Computed values

Calculations on an O atom (bonded to 1 In, 2 Ga and 1 Zn at 1.85 to 2.36 Å) in amorphous InGaZnO4 of low density (5.24 g/cm³) (defect-free, quenched sample 3) with HSE06 on r2SCAN geometries (remark: such values missed their lab check; a learned potential made the glass) yield a ¹⁷O NMR quadrupolar coupling parameter C_Q of -3.16 MHz.